DFT results

## Ag4Al4S5O3 (P1, no. 1)
optB88-vdW results
remark: doubtful: it includes the strain energy of another functional's geometry
alloy formation enthalpy from the Pna21 parent compounds AgAlO2 and AgAlS2: 25.55 meV atom⁻¹